| Formula | Space group | Case | Theory | Result |
|---|---|---|---|---|
| SnCe | #194 | (10-10) surface, 7.5 Å slab | r2SCAN | ionization potential 4.23 eV |
| Cd2MgS2Se | #8 | neutral vacancy on the Cd sublattice (V_{Cd}) (site 4 of 4), 36-atom host supercell | r2SCAN | calculated largest energy gap near the Fermi level 1.505 eV; calculated energy gap between occupied and unoccupied states 1.505 eV |
| Ag8Ge | - | (100)-oriented film, thickness ~9 Å, Li replacing the outermost Ag atoms | r2SCAN | work function 3.01 eV |
| Cu4CaSi3 | #123 | neutral vacancy on the Ca sublattice (V_{Ca}), 32-atom supercell, elemental reference states | r2SCAN | defect formation energy 3.86 eV |